| crystal | symmetry | method | result |
|---|---|---|---|
| monoclinic Al2 Cs2 S3 Se1 | Pm | r2SCAN | mean distance from S to its 2 nearest neighbours 2.257 Å; mean distance from Se to its 2 nearest neighbours 2.392 Å |
| orthorhombic K2 S1 Se3 Tl2 | Fmm2 | r2SCAN | mean distance from S to its 2 nearest neighbours 2.587 Å |
| triclinic Be4 Mg2 S5 Se1 | P1 | r2SCAN | mean distance from S to its 2 nearest neighbours 2.130 Å |
| monoclinic Na2 O1 P2 Pt2 S7 | Cm | r2SCAN | mean distance from S to its 2 nearest neighbours 2.191 Å; mean distance from O to its 2 nearest neighbours 1.852 Å |